Computed values

r2SCAN meta-GGA run on cubic AlOs [Pm-3m], nickel diffusion by exchange with a vacancy, substituting for Al, as a complex with a vacant Al site (remark: in the lowest pair an atom of Os has filled the Al vacancy and left its own site empty) finished: Q_Bader(Ni), lowest-energy state = 0.11 e, μ(Ni) in the lowest-energy state = 0 μB, ΔV_rel (ground state) = -4.1 Å³, nearest nickel-osmium separation in the lowest-energy state = 2.52 Å, nearest nickel-aluminum separation in the lowest-energy state = 2.90 Å
r2SCAN meta-GGA run on Ni atom inserted into amorphous GeSe, charge 0 e, most stable site in each amorphous cell, cell-averaged (remark: a learned potential made the glass) finished: net Bader charge of Ni = -0.01 e, net spin moment = 0.0 μB
r2SCAN meta-GGA run on hexagonal vanadium nitride [P-6m2], nickel diffusion by exchange with a vacancy, substituting for N, as a complex with a vacant N site finished: Q_Bader(Ni), lowest-energy state = -1.07 e, μ(Ni) in the lowest-energy state = 0 μB, ΔV_rel (ground state) = 9.5 Å³, nearest nickel-nitrogen separation in the lowest-energy state = 1.96 Å, nearest nickel-vanadium separation in the lowest-energy state = 2.07 Å